First-principles data

Formula, Symmetry, System, Method, Remark, Result
monoclinic GaAlO3, C2/m, magnesium atom occupying an aluminum lattice site (MgAl), r²SCAN with HSE06 band edges, further charges may be stable, number of unpaired spins in charge state 0 1; number of unpaired spins in charge state -1 0.00
SbP5O14, Pnma, "antimony self-interstitial (Sb_i), growth conditions giving the lowest defect formation energy", r²SCAN with HSE06 band edges, further charges may be stable, midgap formation energy 1.91 eV